Calculated properties

PtSe2, sheet, two layers, turned 180°, Se over a deeper Se by SCAN (remark: doubtful) => valence band maximum below the vacuum level 5.13 eV